Simulation summary

[GGA-PBE] HO–Si(O)(O)–NH–Si–CH₃ dimer under +0.5% strain: sum of the strain and steric energies = 0.60 eV per dimer, ionisation energy = 3.89 eV
[GGA-PBE] H-Si(CH₂)-Si-F dimer (+0.5% strain): sum of the strain and steric energies = 1.26 eV per dimer, ionisation energy = 5.17 eV
[GGA-PBE] NC–Si–Si–F dimers at +1.5% strain: sum of the strain and steric energies = 0.35 eV per dimer, ionisation energy = 7.57 eV
[GGA-PBE] silicon dimer functionalized with H₃CO– (left) and –SH (right) at a strain of +1%: sum of the strain and steric energies = 0.05 eV per dimer, ionisation energy = 4.27 eV
[GGA-PBE] H3C–Si–O–Si–F dimers at +2% strain: sum of the strain and steric energies = -0.04 eV per dimer, ionisation energy = 4.82 eV
[GGA-PBE] H–Si(NH)–Si–OH dimers at +0.5% strain: sum of the strain and steric energies = 1.18 eV per dimer, ionisation energy = 4.15 eV
[GGA-PBE] HS–Si–NH–Si(O)–PH2 dimers at −0.5% strain: sum of the strain and steric energies = 1.17 eV per dimer
[GGA-PBE] F–Si(O)(O)–Si–H dimers at −1% strain: sum of the strain and steric energies = 0.72 eV per dimer, ionisation energy = 5.50 eV
[GGA-PBE] HO-Si-Si-CH₃ dimer structure: sum of the strain and steric energies = 0.11 eV per dimer, ionisation energy = 3.98 eV
[GGA-PBE] H₂N-Si-Si(O)-Cl dimer structure: sum of the strain and steric energies = 0.94 eV per dimer
[GGA-PBE] F-Si(O)-Si-Br dimer (+1% strain): sum of the strain and steric energies = 0.90 eV per dimer, ionisation energy = 5.91 eV
[GGA-PBE] F–Si–Si(O)(O)–CH3 dimers at −1% strain: sum of the strain and steric energies = 1.00 eV per dimer, ionisation energy = 4.53 eV